Within r2SCAN, Al6Ga8O32Sr12Te in I-4 is found to have a calculated band-gap energy of 1.71 eV.
A neutral vacant sulfur site in Ca16NiS15 in Im-3m was studied in r2SCAN, where its ΔM_tot per vacancy equals 0.00 μB.